{"formula": "ordered Ba5As0.5P2.5", "sg": "Amm2", "xc": "DFT (r2SCAN)", "mean distance from P to its 7 nearest neighbours [Å]": 3.351}